According to PBEsol, a neutral H interstitial in ZrTiH2 [Pmmm] (32-atom cell) has a density of states within about 0.4 eV of the Fermi level of 0.584 states/eV per atom.

According to LDA, ordered Ge$_{0.5}$SiSn$_{0.5}$C [P3m1, trigonal] (remark: doubtful) has a density of states within about 0.4 eV of the Fermi level of 0.118 states/eV per atom.

At the PBEsol level, a neutral H interstitial in IrO2 [P42/mnm] (24-atom cell) shows a density of states within about 0.4 eV of the Fermi level of 0.437 states/eV per atom.

According to optB86b-vdW, Si on a lattice site (Si$_{Ge}$) in Ge (1 in 32) has a density of states within about 0.4 eV of the Fermi level of 0.034 states/eV per atom.

At the r2SCAN level, bct In shows a density of states within about 0.4 eV of the Fermi level of 0.410 states/eV per atom.

According to r2SCAN, IrMnGe$_{2}$ [P6/mmm, hexagonal] has a density of states within about 0.4 eV of the Fermi level of 0.436 states/eV per atom, a spin polarisation near the Fermi level of -19.53 % and a largest spin moment on one atom of 2.241 μB.

According to rVV10, Re$_{3}$WO$_{12}$ [Pmm2, orthorhombic] (remark: doubtful) has a density of states within about 0.4 eV of the Fermi level of 0.342 states/eV per atom.

At the PBE level, Hf substituting for Zr (next to 6 N) in Zr4CN3 [R-3m] (25% Hf) shows a density of states within about 0.4 eV of the Fermi level of 0.299 states/eV per atom.

At the PBEsol level, Co at the Pt position (Co$_{Pt}$) in PtIr [Pmmn, orthorhombic] (1 in 16) shows a density of states within about 0.4 eV of the Fermi level of 1.162 states/eV per atom, a spin polarisation near the Fermi level of -1.35 %, a net spin moment of the cell of 1.994 μB and a largest spin moment on one atom of 1.651 μB.

At the PBEsol level, a neutral Au-on-Cu antisite defect (Au$_{Cu}$) in SnAuCu [I4/mmm, tetragonal] (30-atom cell) shows a density of states within about 0.4 eV of the Fermi level of 0.295 states/eV per atom.

According to r2SCAN, a neutral Ta vacancy in TaW2Mo2N5 [P-6m2] (40-atom cell) has a density of states within about 0.4 eV of the Fermi level of 0.452 states/eV per atom.

According to PBE, rubidium-site potassium (17-fold site) in Au7 Rb4 Sn2 [R-3m] (on 1 of 8 sublattice sites) has a density of states within about 0.4 eV of the Fermi level of 0.265 states/eV per atom.

According to PBE, a neutral B-on-Al antisite (site 2 of 2) in AlB2As2P [P3m1] (48-atom cell) has a density of states within about 0.4 eV of the Fermi level of 0.094 states/eV per atom.

At the r2SCAN level, Mn on a lattice site (Mn$_{Mo}$) in Mo (1 in 32) shows a density of states within about 0.4 eV of the Fermi level of 0.593 states/eV per atom, a spin polarisation near the Fermi level of 6.56 %, a net spin moment of the cell of 3.242 μB and a largest spin moment on one atom of 3.413 μB.

At the PBEsol level, Zr substituting for Ti (site 2 of 3) in TaTi3Si4 [Pmmm] (8.33% Zr) shows a density of states within about 0.4 eV of the Fermi level of 0.586 states/eV per atom.

At the r2SCAN level, Nb at the W position (Nb$_{W}$) in MoWTaN$_{3}$ [R3, rhombohedral] (under +0.75% of biaxial strain in the (0001) plane, 1 in 4) shows a density of states within about 0.4 eV of the Fermi level of 0.458 states/eV per atom.